Calculated properties

Within GLLB-SC, Sn3SiSe8 (space group P-3m1) (-2.25% biaxial strain in the (0001) plane) is found to have a calculated E_gap of 0.70 eV. Within PBE0@PBE, anatase hafnia (-2% biaxial strain in the (001) plane) is found to have a calculated E_gap of 7.24 eV. In the lab, HfO2 (phase not stated) shows a band gap of 6.0 eV (gate dielectric). Within HSE06, ordered ScIn0.5Ga0.5O3 (space group P-3m1) is found to have a calculated E_gap of 3.56 eV. Within PBEsol, RbNaHI (space group P4mm) is found to have a calculated E_gap of 3.16 eV. potassium iridium chromium fluoride (K6IrCrF12) (space group R-3m) (at 4 GPa) was studied in PBE, where its calculated E_gap equals 2.49 eV. Within SCAN, Cd3SSeTe (space group P3m1) (+1.5% biaxial strain in the (0001) plane) (remark: doubtful: the cell may not be fully relaxed) is found to have a calculated E_gap of 0.36 eV. Within PBEsol, L12 AgPt3 (space group Pm-3m) (-4.5% uniaxial strain along [001], other dimensions held) is found to have a calculated E_gap of 0.00 eV. SbBPAs (space group R3m) was studied in r2SCAN+rVV10, where its calculated E_gap equals 0.00 eV. Within mBJ, α-quartz SiO2 (space group P3221) (+2.4% biaxial strain in the (10-10) plane) is found to have a calculated E_gap of 8.00 eV. As measured, unstrained SiO2 (quartz, P3121) has a band gap of 9.0 eV (approximate). cubic cesium lead bromide (at 1.5 GPa) was studied in GW (G0W0@PBE), where its calculated E_gap equals 2.15 eV. rutile SnO2 (space group P42/mnm) (+0.8% biaxial strain in the (001) plane) was studied in HSE06@PBE, where its calculated E_gap equals 2.77 eV. As measured, unstrained SnO2 (P42/mnm) has a band gap of 3.6 eV (0 K). rock-salt lithium fluoride (+1% uniaxial strain along [001]) was studied in HSE06@PBE, where its calculated E_gap equals 10.97 eV. In the lab, unstrained LiF (rock salt, Fm-3m) shows a band gap of 13.7 eV (mostly low-temperature values).